Computed values

Within r2SCAN on r2SCAN+rVV10 geometries, a surface Hf atom (bonded to 5 O, and to F of the adsorbate; 1.2 Å below the adsorbate-free surface's top heavy atom) beside reacted XeF2 (split into Xe (with no bond to the surface) and 2 × F (on Hf)) on hydroxylated monoclinic HfO2(001), with 7.6 bridging OH per nm² (coverage 0.95 per nm²) (remark: other products may be lower) is found to have a Bader effective charge of hafnium in the ground state of 2.66 e and a Bader charge on Hf in the core-hole state, including the charge of the hole of 2.83 e.